Computed values

DFT-PBEsol gives B35 FeGe (10-10) (15.6 Å thick) a surface energy γ of 1.67 J/m^2.

DFT-PBEsol predicts that body-centered cubic Ta (111) (13.3 Å thick) has a surface energy γ of 3.01 J/m^2. In experiments on Ta (bcc, Im-3m), the mean surface energy is 2.8 J/m².

PET-OMat-S (machine-learned potential) gives monoclinic LiSrSbS3 (010) (P21/c) (12.4 Å thick) a surface energy γ of 0.60 J/m^2.

DFT-PBE predicts that rhombohedral Li2Zn (11-20) (R3m) (5.7 Å thick) has a surface energy γ of 0.49 J/m^2.

DFT (LDA) gives trigonal Ni2AuInBi (11-20) (P3m1) (4.4 Å thick) (remark: doubtful: it includes the strain energy of another functional's geometry) a surface energy γ of 1.33 J/m^2.

PET-OMat-S (machine-learned potential) predicts that tetragonal SrPdCdGa2 (100) (P4/nmm) (6.6 Å thick) has a surface energy γ of 0.72 J/m^2.

SevenNet-l3i5 (machine-learned potential) predicts that orthorhombic In2AlN3 (100) (Cmc21) (10.2 Å thick) has a surface energy γ of 1.31 J/m^2.

PET-OMAD-S (machine-learned potential) predicts that the (010) surface of VMo3 (Cmmm) (4.4 Å film) has a surface energy γ of 2.85 J/m^2.

DFT (LDA) gives rhombohedral Al2O3 (11-20) (R-3) (9.6 Å thick) (remark: doubtful: it includes the strain energy of another functional's geometry) a surface energy γ of 2.26 J/m^2. When Al2O3 (phase not stated) is measured, the mean surface energy is 0.905 J/m² (face).

SevenNet-0 (machine-learned potential) predicts that rhombohedral Fe2O3 (0001) (R-3c) (8.8 Å thick) has a surface energy γ of 1.02 J/m^2. When Fe2O3 (haematite, R-3c) is measured, the mean surface energy is 1.357 J/m² (surface free energy in vacuo).

DFT (LDA) gives the (010) surface of FeNiB2 (P21/m) (4.5 Å film) (remark: doubtful: it includes the strain energy of another functional's geometry) a surface energy γ of 3.59 J/m^2.

DFT-PBE predicts that cubic PbF2 (111) (Fm-3m) (13.6 Å thick) (remark: doubtful: it includes the strain energy of another functional's geometry) has a surface energy γ of 0.17 J/m^2.